DFT results

crystal, case, functional, remark, quadrupole coupling C_Q of ²H [MHz], field-gradient asymmetry η
amorphous In-Zn mixed oxide with a molar In-to-Zn ratio of 2:1, "H atom (neighbours Zn at 1.60 Å (which has 3 O), Zn at 1.62 Å (3 O); nearest O at 2.44 and 2.69 Å) at an O vacancy holding two H (charge 0; as two H on metals; the missing O was bonded to 1 In and 2 Zn; nearest metals Zn at 2.0 Å, In at 2.1 Å, Zn at 2.3 Å, In at 3.4 Å and In at 3.4 Å)", HSE06 on r²SCAN geometries, "such values missed their lab check, which had only other elements; a learned potential made the glass", 0.066, 0.73